Simulation summary

Ti₂Hf₃Se₆Te₄ (P3m1) by DFT (LDA) -> electronic DOS in a window of about ±0.4 eV centered on the Fermi energy 0.307 states/eV per atom